CaZnGaAs2 (R-3m) by r2SCAN => shear modulus μ 42 GPa, E 103 GPa